Computed values

Hf0.5Zr0.5O2 in the antipolar orthorhombic Pbca structure with a non-compensated O vacancy content of 3.12% (per O site), fully relaxed, single Hf16Zr16O62 SQS / HSE06 on r2SCAN+rVV10 geometries (remark: not checked against measurements) / theoretical band gap (counting any defect levels) 2.4 eV
(2×1)-reconstructed Si(100) surface with each dimer atom capped by one H, C atom (in C8H11O2Si; bonded to 3 H and O; one of 2 alike) of the adsorbed product of the step Si-H* + SiPh(OMe)3 → Si-SiPh(OMe)2* + MeOH, θ = 0.85 nm⁻² / HSE06 ΔSCF on r2SCAN+rVV10 geometries (remark: not checked against measurements; the product may have lower forms) / core-level C 1s binding-energy shift (relative to C bonded to 3 H and O in gaseous SiPh(OMe)3) -0.99 eV